Computed values

Compound & Space group & System & Functional & D(E) averaged from about 0.4 eV below to about 0.4 eV above EF [states/eV per atom] & E_strained − E_unstrained [meV atom⁻¹] & ⟨σ∥⟩ (tension positive) [GPa] \\
\hline
TaNb2Ni2Al7 & Cm, No. 8 & -1% biaxial strain in the (100) plane & r2SCAN & 0.558 & 3.160 & -3.347 \\